Computed values

crystal & system & functional & remark & result \\
\hline
clean W(110) & C atom (in C2H4; bonded to 2 H and C, and to 3 W of the surface) of the adsorbed product of the step Et* → CH2=CH2* + H* (earlier: Et is adsorbed alone), adsorbate coverage of 0.88 per nm² & r2SCAN+rVV10 & the product may have lower forms & minimum bond distance r$_{min}$(C–H) 1.10 angstrom; longest C–H bond length 1.16 angstrom; bond distance R(C–C) 1.51 angstrom; minimum C–W bond distance to the substrate 2.34 angstrom; longest C–W(surf) bond length 2.46 angstrom; height along the surface normal, measured from the adsorbate-free slab's topmost heavy atom 1.8 angstrom \\
pristine AlN (10$\bar{1}$0) facet & C atom (in CH3; bonded to 3 H, and to Al of the surface) of reacted SiMe3(NHSiMe3) (split into C5H16NSi2 (on Al and N) and CH3 (on Al)), adsorbate coverage of 0.59 per nm² & r2SCAN+rVV10 & other products may be lower & minimum bond distance r$_{min}$(C–H) 1.09 angstrom; longest C–H bond length 1.10 angstrom; C–Al(surf) bond length 1.99 angstrom; height along the surface normal, measured from the adsorbate-free slab's topmost heavy atom 2.0 angstrom \\
SiO$_{2}$ (amorphous, dried, strained and exposed Si, free OH: 1.4/nm²) & C atom (bonded to 2 H and 2 C; C-C 1.51 to 1.52 Å) of intact adsorbed (benzene)(1,3-cyclohexadiene)ruthenium, adsorbate coverage of 0.69 per nm² & r2SCAN+rVV10 & one small patch, and a learned potential made the glass; the surface is metastable, as it has a lower form & minimum bond distance r$_{min}$(C–H) 1.09 angstrom; longest C–H bond length 1.10 angstrom; height along the surface normal, measured from the adsorbate-free slab's topmost heavy atom 2.2 angstrom \\
clean Ta(110) & C atom (in C2H5Al; bonded to 2 H and Al, and to 2 Ta of the surface) of reacted AlMe2Cl (split into C2H5Al (on Ta), H (on Ta) and Cl (on Ta)), adsorbate coverage of 0.81 per nm² & r2SCAN+rVV10 & other products may be lower & minimum bond distance r$_{min}$(C–H) 1.09 angstrom; longest C–H bond length 1.14 angstrom; C–Al bond length 2.21 angstrom; minimum C–Ta bond distance to the substrate 2.12 angstrom; longest C–Ta(surf) bond length 2.41 angstrom; height along the surface normal, measured from the adsorbate-free slab's topmost heavy atom 1.8 angstrom \\
clean anatase TiO$_{2}$(101) surface & C atom (bonded to 3 H and Al, and to Ti of the surface) of intact adsorbed AlMe3, adsorbate coverage of 0.86 per nm² & r2SCAN+rVV10 & - & minimum bond distance r$_{min}$(C–H) 1.09 angstrom; longest C–H bond length 1.10 angstrom; C–Al bond length 2.11 angstrom; C–Ti(surf) bond length 2.37 angstrom; height along the surface normal, measured from the adsorbate-free slab's topmost heavy atom 1.6 angstrom \\
clean Cu(100) & C atom (bonded to 3 H and N; one of 4 alike) of intact adsorbed SiMe2(NMe2)2, adsorbate coverage of 0.99 per nm² & r2SCAN+rVV10 & - & minimum bond distance r$_{min}$(C–H) 1.09 angstrom; longest C–H bond length 1.10 angstrom; C–N bond length 1.48 angstrom; height along the surface normal, measured from the adsorbate-free slab's topmost heavy atom 2.8 angstrom \\
pristine MgO (100) facet & C atom (in a molecule with no bond to the surface; bonded to 3 H and C; one of 2 alike) of intact adsorbed Ru(EtCp)2, adsorbate coverage of 0.71 per nm² & r2SCAN+rVV10 & - & minimum bond distance r$_{min}$(C–H) 1.09 angstrom; longest C–H bond length 1.10 angstrom; bond distance R(C–C) 1.52 angstrom; height along the surface normal, measured from the adsorbate-free slab's topmost heavy atom 3.1 angstrom \\
hydroxylated α-Al$_{2}$O$_{3}$(0001) (15.3 bridging OH/nm²) & C atom (in a molecule with no bond to the surface; bonded to 2 H and 2 C; one of 2 alike) of intact adsorbed BuOH, adsorbate coverage of 0.73 per nm² & r2SCAN+rVV10 & - & minimum bond distance r$_{min}$(C–H) 1.09 angstrom; longest C–H bond length 1.10 angstrom; bond distance R(C–C) 1.52 angstrom; height along the surface normal, measured from the adsorbate-free slab's topmost heavy atom 3.2 angstrom \\
β-Si$_{3}$N$_{4}$ (0001) surface without adsorbates & C atom (bonded to 2 H, C and Al; one of 2 alike) of intact adsorbed AlEt3, adsorbate coverage of 0.67 per nm² & r2SCAN+rVV10 & the surface is metastable, as it has a lower form; at best metastable, as a reacted form is lower & minimum bond distance r$_{min}$(C–H) 1.09 angstrom; longest C–H bond length 1.10 angstrom; bond distance R(C–C) 1.53 angstrom; C–Al bond length 1.95 angstrom; height along the surface normal, measured from the adsorbate-free slab's topmost heavy atom 2.3 angstrom \\
pristine GaAs (110) facet & C atom (bonded to 3 H and C) of intact adsorbed Pt(MeCp)Me3, adsorbate coverage of 0.74 per nm² & r2SCAN+rVV10 & partly dissociated, with a bond stretched by over 18% & minimum bond distance r$_{min}$(C–H) 1.09 angstrom; longest C–H bond length 1.10 angstrom; bond distance R(C–C) 1.49 angstrom; height along the surface normal, measured from the adsorbate-free slab's topmost heavy atom 2.8 angstrom \\
hydroxylated monoclinic ZrO2(-111), with 4.5 bridging OH per nm² & C atom (bonded to 3 H and C; C-C 1.53 Å) of intact adsorbed AlEt3, coverage 0.75 per nm² & r2SCAN+rVV10 & a bond of the surface opens & minimum bond distance r$_{min}$(C–H) 1.09 angstrom; longest C–H bond length 1.10 angstrom; height along the surface normal, measured from the adsorbate-free slab's topmost heavy atom 2.0 angstrom \\
Si0.5Ge0.5(100)-(2×1), with one H on each dimer atom & C atom (in C4H12NSi; bonded to 2 H, N and C; one of 2 alike) of the adsorbed product of the step Si-H* + SiH2(NEt2)2 → Si-SiH2(NEt2)* + HNEt2, coverage 0.82 per nm² & r2SCAN+rVV10 & one random arrangement of the alloy; the product may have lower forms & minimum bond distance r$_{min}$(C–H) 1.09 angstrom; longest C–H bond length 1.10 angstrom; C–N bond length 1.46 angstrom; bond distance R(C–C) 1.53 angstrom; height along the surface normal, measured from the adsorbate-free slab's topmost heavy atom 4.2 angstrom \\